Simulation summary

At the r2SCAN+rVV10 level, lanthanum-doped GaN, hexagonal BN-like polymorph with planarity enforced, 16.7% cation-site doping (Ga40La8N48 SQS supercell, one configuration, coherent with wurtzite (0001) at 0% biaxial strain) (remark: the same calculation in HSE06 missed its lab check) shows a computed band-gap energy (counting any defect levels) of 1.4 eV.
According to RPBE//rev-vdW-DF2, the surface step Ti(C6H6)(ads) → Ti(ads) + C6H6(ads) on Al3Ti(110) with Al termination (remark: the saddle has no imaginary mode on a rigid slab) has an activation energy (Ea) relative to the adsorbed reactant state of 2.02 eV.
At the harmonic transition-state theory on optB88-vdW//rev-vdW-DF2 level, the surface reaction SiBr2CH3_ads → CH3_ads + SiBr2_ads on tetragonal MoSi2(112), Si termination (remark: the same calculation in rev-vdW-DF2 missed its lab check on barriers) shows a log10 of the forward rate coefficient in s⁻¹ at 200 °C of -5.7, a log10 of the forward rate coefficient in s⁻¹ at 300 °C of -2.4, a log10 of the forward rate coefficient in s⁻¹ at 400 °C of -0.2 and a log10 of the reverse rate constant in s⁻¹ at 300 °C, per site at unit coverages of -3.5.
According to DFT (r2SCAN), K-doped polar orthorhombic ZrO2 (Pca2₁) with K on 6.25% of cation sites and charge-compensating vacancies on 4.69% of O sites (no applied stress, one SQS realization with cell contents Zr30K2O61) (remark: not checked against measurements; a more distorted form of the stress-free polar phase is lower) has a bulk modulus K (VRH) of 179 GPa and a shear modulus (Voigt–Reuss–Hill average) of 88 GPa.
At the r2SCAN+rVV10 level, the etch step *Pt + *F → PtF(g) (the Pt is an adatom, and takes F from the terrace) on Pt(111) + 0.9 F nm⁻² (terrace) (1.07 nm² supercell) (remark: another form of the site takes a further ligand with no barrier; its electronic state is in doubt; the saddle may be that of another motion) shows a change in zero-point energy from initial state to transition state of -0.01 eV.
At the r2SCAN + transition-state theory with a kT/h prefactor level, a regular Ge-Ge bond near the interface of GeO2 on Ge(001) (1.1 Å into the Ge from interface 1, total charge 0, reaction: Ge-Ge + HF → Ge-F + H-Ge) (remark: one path at one site in one model; more than one step, with one saddle converged; not checked against measurements) shows a log10 of the forward rate constant (s⁻¹) from the ZPE-corrected barrier at 125 °C of -16.4, a log10 of the forward rate constant (s⁻¹) from the ZPE-corrected barrier at 400 °C of -4.2, a log10 kr (s⁻¹, ZPE-corrected, T = 125 °C) of -1.5 and a log10 kr (s⁻¹, ZPE-corrected, T = 400 °C) of 4.6.
According to r2SCAN+rVV10, a free-standing (-111) film of 6 cation layers cut from monoclinic (P21/c) ZrO2 (2×1 cell, bare) (remark: not checked against measurements) has a tensile (+) or compressive (−) surface stress along the cell's 13.52 Å axis of 3.64 N/m, a surface stress in the in-plane direction orthogonal to the 13.52 Å edge of the surface cell (positive values tensile) of 2.17 N/m and a shear surface stress abs(f12) (axis 1 along the 13.52 Å lattice vector) of 0.17 N/m.
At the PBEsol ΔSCF on r2SCAN+rVV10 geometries level, a Cl atom (in Cl2Si; bonded to Si, and to Ir of the surface) of reacted Si2Cl6 (split into Cl2Si (on Ir and O), Cl3OSi (with O from the slab, on Ir) and Cl (on Ir)) on Ir(111), with a quarter layer of O in fcc hollows (2×2) (coverage 0.98 per nm²) (remark: its lab check passed, but had no case like this; other products may be lower) shows a Cl 2p3/2 core-level binding energy (CLBE, Fermi-level reference, aligned to one measured peak) of 198.88 eV.